| Formula | Symmetry | Functional | Result |
|---|---|---|---|
| Tl2LaI5 | P21/m | r²SCAN+rVV10 | volume 39.6 Å³ per atom |
| Ga2BaAs2 | P21/c, monoclinic | DFT (r2SCAN) | calculated Kane energy of the transition across the least direct gap 0.24 eV |
| TcMo3 | Cmcm, orthorhombic | DFT (r2SCAN) | magnetic moment 0.00 μB per atom |
| CuTl4I5 | I4/m, tetragonal | DFT-PBEsol | calculated band gap 1.23 eV |